HZO (space group Pc), silicon replacing hafnium neighboring strontium replacing hafnium, polar orthorhombic phase, Hf and Zr in alternate (001) planes, charge -2, atom: Sr with 8 O at 2.35 to 3.02 Å, part of the defect by PBEsol ΔSCF on r²SCAN geometries (remark: such values missed their lab check, which had only other elements) → core-level Sr 3d binding-energy shift (relative to Sr on Hf's site at charge -2) 0.54 eV
monoclinic hafnium oxide (space group P21/c), strontium replacing hafnium neighboring zirconium replacing hafnium, charge -2, atom: Sr with 7 O at 2.27 to 2.46 Å, part of the defect by HSE06 ΔSCF on r²SCAN geometries (remark: such values missed their lab check, which had only other elements) → core-level Sr 3d binding-energy shift (relative to Sr on Hf's site at charge -2) 0.04 eV